1. Cr2WMoN4 (P3m1), -2.4% biaxial strain in the (0001) plane: DFT (PBEsol) (remark: doubtful) near-Fermi-level density of states (DOS, window half-width ≈ 0.4 eV) 0.552 states/eV per atom, strain energy Es 25.52 meV/atom, direction-averaged in-plane stress σip (positive for tension) -19.64 GPa